Computed values

Compound & Space group & Method & Remark & Formation energy per atom [eV per atom] \\
\hline
Ce2Pd4CuGa3 & P-4m2 & PBEsol & - & -0.64 \\
B6N3As2Sb & Cm, monoclinic & r2SCAN & - & 0.14 \\
ZrTi5Ga2O2 & Amm2 & TM & doubtful: it includes the strain energy of another functional's geometry & -1.43 \\
Cs2H2Te & C2/c, monoclinic & r2SCAN & - & -0.76 \\